First-principles data

Q: What does r2SCAN meta-GGA give for Si3KrO6 (I4_1/amd)?
A: The crystal density is 2.82 g/cm^3 and the atomization energy per atom is 5.73 eV/atom.

Task: estimate the DFT (PBE) result for Na5Hg3 (Cmmm).
Answer: crystal density 5.34 g/cm^3, energy above the convex hull of competing phases 15 meV/atom, atomization energy per atom 0.94 eV/atom and N(EF) 0.43 per eV per atom

Q: What does r2SCAN+rVV10 give for Ti3N3IBr2 (Pmmn)?
A: The crystal density is 4.52 g/cm^3, the energy above the convex hull of competing phases is -2 meV/atom and the atomization energy per atom is 5.29 eV/atom.

Experiment gives KZnF3 (Pm-3m) a density of 4.024 g/cm³ (cubic perovskite, 295 K, X-ray density).
Q: What does r2SCAN meta-GGA give for perovskite KZnF3 (Pm-3m)?
A: The crystal density is 4.05 g/cm^3, the energy above the convex hull of competing phases is -30 meV/atom and the atomization energy per atom is 3.83 eV/atom.